crystal & space group & case & method & density of states within about 0.2 eV of the Fermi level [states/eV per atom] & spin polarisation near the Fermi level [%] & largest spin moment on one atom [μB] \\
\hline
Fe2Pd6Au(0 0 1) surface & Fmmm, No. 69 & 11.7 Å film & r2SCAN meta-GGA & 0.604 & -59.50 & 3.660 \\